formula & space group & theory & remark & E$_{f}$ [eV atom⁻¹] & experimental value \\
\hline
KICl$_{2}$ (potassium dichloroiodate(I)) & R$\bar{3}$m, No. 166 & PET-OMat-S (machine-learned potential) & - & -1.2 & - \\
Sr$_{2}$Cu$_{2}$SSeF$_{2}$ & P4mm, No. 99 & DFT-r2SCAN & - & -2.3 & - \\
Pd5ZnP & P4/mmm & DFT-r2SCAN & - & -0.5 & - \\
Ca3Be2Cu2As4 & P-3m1 & PET-OMAD-S (machine-learned potential) & - & -0.7 & - \\
Na$_{2}$ZrBr$_{6}$ & Fm$\bar{3}$m, No. 225 & rev-vdW-DF2 & - & -1.7 & - \\
Pb$_{2}$GeSi$_{7}$ & R3m, No. 160 & DFT (LDA) & doubtful: it includes the strain energy of another functional's geometry & 0.3 & - \\
ZrAuIn & P$\bar{6}$m2, No. 187 & DFT-r2SCAN & doubtful: the cell's symmetry or starting geometry may have kept it from a lower structure & -0.5 & - \\
InAl$_{7}$N$_{5}$P$_{3}$ & Pm, No. 6 & DFT-PBEsol & - & -0.7 & - \\
NbMoPt6Zn4 & I4/mmm & DFT (LDA) & - & -0.6 & - \\
ZrCu2In & Fm-3m & RPA@r2SCAN & - & -0.3 & - \\
AgCuCdGeS$_{4}$ & I$\bar{4}$, No. 82 & vdW-DF2 & - & -0.5 & - \\
SrCuPF & P4/nmm, No. 129 & DFT-r2SCAN & - & -2.0 & - \\
V$_{3}$Ni$_{2}$ & I4/mmm, No. 139 & r2SCAN+rVV10 & - & -0.2 & - \\
Y$_{3}$AlO & Pm$\bar{3}$m, No. 221 & optB86b-vdW & - & -1.5 & - \\
AlAsO4 & P21 & PBEsol+D3(BJ) & doubtful: it includes the strain energy of another functional's geometry & -2.0 & AlAsO4 (P3121): formation enthalpy -1431.1 kJ/mol (298.15 K) \\
SrP$_{4}$ & P2$_{1}$/c, No. 14 & DFT-r2SCAN & - & -0.6 & - \\
La$_{5}$Te & P4/mmm, No. 123 & AM05 & doubtful: it includes the strain energy of another functional's geometry & -0.4 & - \\
GaAl4P5 & I-4 & DFT-PBEsol & - & -0.5 & - \\
Ti3W3Au2 & R32 & r2SCAN+rVV10 & - & -0.1 & - \\
Hf2Nb2CN3 & P4/mmm & SevenNet-0 (machine-learned potential) & - & -1.3 & - \\
SrAgF$_{4}$ & I4/mcm, No. 140 & PET-MAD-S 1.6 (machine-learned potential) & - & -2.8 & - \\
CuInSb & P3m1 & SevenNet-l3i5 (machine-learned potential) & - & 0.1 & - \\
La2Ni3Ga & P-6m2 & DFT-r2SCAN & - & -0.4 & - \\
Ga3AlSb2PN & Pm & DFT-r2SCAN & - & -0.3 & - \\
Li3N & Pm-3m & DFT-HSE06 & - & -0.4 & Li3N (P6/mmm): formation enthalpy -164.6 kJ/mol (298 K) \\
Y$_{3}$Ru$_{2}$Zn & P4/mmm, No. 123 & DFT (LDA) & doubtful: it includes the strain energy of another functional's geometry & -0.3 & - \\
Ti$_{2}$ZrC & P6$_{3}$/mmc, No. 194 & DFT-PBEsol & - & -0.5 & - \\
MoSi & Pm$\bar{3}$m, No. 221 & TM & - & -0.2 & - \\
BeAg2SnTe4 & I-4 & optB86b-vdW & - & -0.1 & - \\
CsRbThGeS$_{4}$ & P2/m, No. 10 & r2SCAN+SOC & - & -1.5 & - \\
KRhSSe & R3m, No. 160 & WC & - & -0.8 & - \\
PdFe$_{8}$ & I4/mmm, No. 139 & vdW-DF2 & - & 0.0 & - \\